Computed values

Ru diffusion along the coincidence interface of Cu(111) with two sheets of graphene, graphene strained by -1.5% and -1.5% to fit a 12:13 surface-cell match at 16.1° rotation | rev-vdW-DF2 (remark: the same calculation in r2SCAN missed its lab check; an idealized interface) | energy penalty for substitutional occupancy by Ru relative to its most stable state there: 0.00 eV | relative energy of the substitutional Ru–vacancy pair on Cu sites, referenced to the most stable Ru state there: 0.77 eV | ΔE of the Ru interstitial or interstitialcy vs. the most stable Ru configuration there: 0.86 eV
Ru interfacial diffusion along the coincidence boundary between Rh(111) and 3C-SiC(111) terminated by Si, coincidence-site match of 4:3 surface cells, θ = 30°, SiC strain 0.7%, 0.7% | PBEsol (remark: the same calculation in r2SCAN missed its lab check; an idealized interface) | energy penalty for substitutional occupancy by Ru relative to its most stable state there: 0.00 eV | relative energy of the substitutional Ru–vacancy pair on Rh sites, referenced to the most stable Ru state there: 1.66 eV
Ru diffusion along the Σ5 (210)[001] symmetric tilt grain boundary in fcc Ir | PBEsol (remark: the same calculation in r2SCAN missed its lab check) | energy penalty for substitutional occupancy by Ru relative to its most stable state there: 0.00 eV | relative energy of the substitutional Ru–vacancy pair on Ir sites, referenced to the most stable Ru state there: 1.62 eV | ΔE of the Ru interstitial or interstitialcy vs. the most stable Ru configuration there: 1.95 eV